First-principles data

ordered Hf₀.₂₅Ti₀.₇₅Si in Pmc2₁
functional: GGA-PBEsol
volume: 15.1 Å³/atom

Zr₆VGa₂ in P6̄2m
functional: MACE-MPA-0 (machine-learned potential)
volume: 20.3 Å³/atom

Tl₂HfCl₄Br₂ in C2/m
functional: rMS-RPBEl
remark: doubtful: it relaxed to a cell whose proportions differ from the given one's by over 8%
volume: 38.9 Å³/atom

ordered Sb₂Se₀.₅Te₂.₅ in Imm2
functional: r²SCAN
volume: 31.0 Å³/atom